DFT-PBE predicts that a 2D sheet of germanium(II) selenide (-3% biaxial strain in its plane) has an electron affinity χ of 3.57 eV.
DFT-r2SCAN gives zinc-blende tin monocarbide a V/N of 16.1 Å³ per atom.